Compound; Symmetry; Case; Functional; Reaction energy for hydrolysis to HF [eV per H₂O]
NaMnF4; #12; anion: F; r2SCAN+rVV10; 0.30
PbSbF7; #2; -; r2SCAN+rVV10; 0.50
Pb(AsF6)F; #2; -; r2SCAN+rVV10; 0.20
SrPbF4; #123; anion: F, start: crystal; r²SCAN; 0.91
CaZrF6; P21/m; anion: F, start: crystal; r²SCAN; 0.87
Cs2PbF6; P-3m1; -; r2SCAN+rVV10; -0.32